We ran one-shot HSE06 on r2SCAN+rVV10 orbitals and geometries on an m-HfO<sub>2</sub> (111) slab in vacuum (P21/c, 6 cation layers) (unpassivated, 1 Si on Hf sites per 49 Å² surface cell, dopants in the top cation layer) (remark: not checked against measurements) and found that its Si solution energy E<sub>sol</sub> (α-cristobalite as source, monoclinic HfO<sub>2</sub> as by-product) is 0.547 eV per Si.